DFT results

Q: What does PET-MAD-S 1.6 (machine-learned potential) give for Al₇P₂As₃Sb₂ [R3m] (+3% (101̄0) biaxial strain, out-of-plane dimension fixed)?
A: The lowest optical phonon frequency at Γ (imaginary shown as negative) is 37.35 cm^-1.

Task: estimate the HSE06 hybrid DFT result for Cs3SO4F [P-43m].
Answer: lowest optical phonon frequency at Γ (imaginary shown as negative) 14.44 cm^-1

Task: estimate the r2SCAN+D3(BJ)-ATM result for LaFrO₂ [P6₃/mmc].
Answer: lowest optical phonon frequency at Γ (imaginary shown as negative) 32.08 cm^-1, ε_∞ (isotropic average) 4.055, zero-frequency electronic refractive index (directional average) 2.014 and optical anisotropy Δn (n_e − n_o) -0.077

Task: estimate the DFT-LDA result for Li3Tl [Fm-3m] (at 3 GPa).
Answer: lowest optical phonon frequency at Γ (imaginary shown as negative) 224.4 cm^-1

Task: estimate the DFT (PBEsol) result for Rh4As4SO3 [Cm].
Answer: lowest optical phonon frequency at Γ (imaginary shown as negative) 119.4 cm^-1

Task: estimate the SevenNet-l3i5 (machine-learned potential) result for Si4GeSn3 [Cm] (-3% uniaxial strain along [100], other dimensions held).
Answer: lowest optical phonon frequency at Γ (imaginary shown as negative) 70.55 cm^-1

Q: What does HISS give for ordered MgTe₀.₂₅Se₀.₇₅ [Pm3̄m] ((111) biaxial strain, ε = +2%)?
A: The lowest optical phonon frequency at Γ (imaginary shown as negative) is 56.08 cm^-1.

Q: What does rVV10 give for Zr₃S₄Te₂ [P3̄m1]?
A: The lowest optical phonon frequency at Γ (imaginary shown as negative) is 19.19 cm^-1.

Task: estimate the r2SCAN meta-GGA result for Heusler GaCo₂Ta ((001) biaxial strain, ε = -1.2%).
Answer: lowest optical phonon frequency at Γ (imaginary shown as negative) 182.6 cm^-1

Task: estimate the DFT (PBEsol) result for Ca3AsFBr2 [P4/mmm].
Answer: lowest optical phonon frequency at Γ (imaginary shown as negative) -199.3 cm^-1, ε_∞ (isotropic average) 4.784, zero-frequency electronic refractive index (directional average) 2.187 and optical anisotropy Δn (n_e − n_o) 0.149

Task: estimate the r2SCAN meta-GGA result for BiRbSeTe [R3m].
Answer: lowest optical phonon frequency at Γ (imaginary shown as negative) 48.70 cm^-1, ε_∞ (isotropic average) 9.077 and zero-frequency electronic refractive index (directional average) 3.013

Q: What does r2SCAN meta-GGA give for ordered Mg₀.₄Zn₀.₆S [R3m]?
A: The lowest optical phonon frequency at Γ (imaginary shown as negative) is 48.01 cm^-1, the ε_∞ (isotropic average) is 4.697, the zero-frequency electronic refractive index (directional average) is 2.167 and the optical anisotropy Δn (n_e − n_o) is -0.028.

Task: estimate the DFT (PBEsol) result for AuEuGe [P6̄m2].
Answer: lowest optical phonon frequency at Γ (imaginary shown as negative) 87.72 cm^-1

Task: estimate the MACE-MPA-0 (machine-learned potential) result for ordered ZrIn₀.₅Al₀.₅ [I4̄m2].
Answer: lowest optical phonon frequency at Γ (imaginary shown as negative) 81.60 cm^-1

Q: What does SevenNet-l3i5 (machine-learned potential) give for Hf₂CAs [P6₃/mmc]?
A: The lowest optical phonon frequency at Γ (imaginary shown as negative) is 61.14 cm^-1.

Q: What does DFT (PBEsol) give for beta-zirconium(IV) molybdate (-2.4% strain applied along the [010] axis)?
A: The lowest optical phonon frequency at Γ (imaginary shown as negative) is 58.40 cm^-1, the ε_∞ (isotropic average) is 5.061 and the zero-frequency electronic refractive index (directional average) is 2.250.